crystal, space group, theory, result
TiYSbO6, P-31c, r²SCAN, average Bader charge of Y 2.36 e; average Bader charge of Ti 2.36 e; average Bader charge of Sb 3.08 e; average Bader charge of O -1.30 e
C14H14N8NiO2, P2_1/c, r2SCAN+rVV10, average Bader charge of Ni 1.29 e; average Bader charge of C 0.28 e; average Bader charge of O -1.19 e; average Bader charge of N -0.51 e; average Bader charge of H 0.09 e
AcHBrCl, R3m, r2SCAN+rVV10, average Bader charge of Ac 2.13 e; average Bader charge of H -0.66 e; average Bader charge of Br -0.71 e; average Bader charge of Cl -0.76 e
Al3FeLa, Pm-3m, r²SCAN, average Bader charge of La 1.16 e; average Bader charge of Fe -4.14 e; average Bader charge of Al 0.99 e
Cs5IF4, C2/m, r2SCAN+rVV10, average Bader charge of Cs 0.87 e; average Bader charge of I -0.80 e; average Bader charge of F -0.89 e
Zn12Hf, I4/mmm, r²SCAN, average Bader charge of Hf 1.45 e; average Bader charge of Zn -0.12 e
In2PdMg8, Immm, r²SCAN, average Bader charge of Mg 1.39 e; average Bader charge of Pd -4.75 e; average Bader charge of In -3.19 e
RhCuRb2F6, Fm-3m, r²SCAN, average Bader charge of Rb 0.91 e; average Bader charge of Cu 1.09 e; average Bader charge of Rh 1.47 e; average Bader charge of F -0.73 e
NbHfSr2O6, C2/m, r²SCAN, average Bader charge of Sr 1.62 e; average Bader charge of Hf 2.59 e; average Bader charge of Nb 2.56 e; average Bader charge of O -1.40 e
AuZr4C2Sb, P-6m2, r²SCAN, average Bader charge of Zr 1.69 e; average Bader charge of Au -1.35 e; average Bader charge of C -2.19 e; average Bader charge of Sb -1.04 e
AgLaSe2, P2_1/c, r2SCAN+rVV10, average Bader charge of Ag 0.22 e; average Bader charge of La 1.85 e; average Bader charge of Se -1.03 e
Pt4GaBi5, C2/m, r²SCAN, average Bader charge of Pt -0.82 e; average Bader charge of Ga 0.82 e; average Bader charge of Bi 0.49 e
Hg2K3, Immm, r²SCAN, average Bader charge of K 0.66 e; average Bader charge of Hg -0.99 e
Cu2Pt8Co, C2/m, r²SCAN, average Bader charge of Co 0.77 e; average Bader charge of Pt -0.20 e; average Bader charge of Cu 0.42 e
Al4AgRhY2, Amm2, r²SCAN, average Bader charge of Y 1.62 e; average Bader charge of Rh -3.47 e; average Bader charge of Ag -2.55 e; average Bader charge of Al 0.70 e
Hf3P2, Pnma, r²SCAN, average Bader charge of Hf 1.29 e; average Bader charge of P -1.93 e
LaAgAuGe2, I-4m2, r²SCAN, average Bader charge of La 1.59 e; average Bader charge of Ag -0.19 e; average Bader charge of Au -0.76 e; average Bader charge of Ge -0.32 e
cadmium cyanamide (CdCN2), R-3m, r²SCAN, average Bader charge of Cd 1.30 e; average Bader charge of C 1.76 e; average Bader charge of N -1.53 e
Zn3RuHf4, P4/mmm, r²SCAN, average Bader charge of Hf 1.24 e; average Bader charge of Ru -1.75 e; average Bader charge of Zn -1.07 e
Sc4RhZn3, Pmmm, r²SCAN, average Bader charge of Sc 1.48 e; average Bader charge of Rh -2.00 e; average Bader charge of Zn -1.31 e
Sr2LaPt4Ga3, P-4m2, r²SCAN, average Bader charge of Sr 1.43 e; average Bader charge of La 1.37 e; average Bader charge of Pt -1.28 e; average Bader charge of Ga 0.29 e
Al2Ga5Ag, P1, r²SCAN, average Bader charge of Ag -0.37 e; average Bader charge of Ga -0.20 e; average Bader charge of Al 0.69 e
TlCdSm, P6_3/mmc, r²SCAN, average Bader charge of Sm 1.36 e; average Bader charge of Cd -0.34 e; average Bader charge of Tl -1.02 e
Tl3MgCl5, I4/mcm, r2SCAN+rVV10, average Bader charge of Tl 0.76 e; average Bader charge of Mg 1.71 e; average Bader charge of Cl -0.80 e
AuAg2Y3, P-3m1, r²SCAN, average Bader charge of Y 1.64 e; average Bader charge of Ag -1.44 e; average Bader charge of Au -2.05 e
Fe2NbZr, Fm-3m, r²SCAN, average Bader charge of Zr 1.31 e; average Bader charge of Nb 0.59 e; average Bader charge of Fe -0.95 e
CoNi5, P4/mmm, r²SCAN, average Bader charge of Co 0.16 e; average Bader charge of Ni -0.03 e
Co4IrGa5, P4/mmm, r²SCAN, average Bader charge of Co -0.31 e; average Bader charge of Ir -0.95 e; average Bader charge of Ga 0.44 e
NiMgPbO4, Imma, r2SCAN+U, average Bader charge of Pb 2.10 e; average Bader charge of Mg 1.75 e; average Bader charge of Ni 1.32 e; average Bader charge of O -1.29 e
CaZn2Ga4, C2/m, r²SCAN, average Bader charge of Ca 1.36 e; average Bader charge of Zn -0.08 e; average Bader charge of Ga -0.30 e
L12 InSc3, -, r²SCAN, average Bader charge of In -2.43 e
C14H13Cl2NO4, P-1, r2SCAN+rVV10, average Bader charge of C 0.30 e; average Bader charge of H 0.16 e; average Bader charge of O -1.17 e; average Bader charge of N -1.02 e; average Bader charge of Cl -0.24 e